With r²SCAN+rVV10, we obtain for tetragonal Ba2BiCa2OP [I4mm, #107] a frequency of the highest phonon mode of 380 1/cm, a highest zone-centre LO frequency of 355 1/cm, an average phonon frequency ⟨ω⟩ of 156 1/cm, a Debye temperature θD from the average phonon frequency of 299 K, a maximum phonon gap width Δω_max of 0 1/cm and a ZPE of 29.0 meV atom⁻¹.

With r2SCAN, we obtain for V3GeC [Cmcm] a 0 K compliance matrix element S11 of 4.83 1/TPa, a 0 K compliance matrix element S22 of 6.83 1/TPa, a 0 K compliance matrix element S33 of 3.09 1/TPa, a 0 K compliance matrix element S12 of -2.84 1/TPa, a 0 K compliance matrix element S13 of -0.72 1/TPa and a 0 K compliance matrix element S23 of -1.32 1/TPa.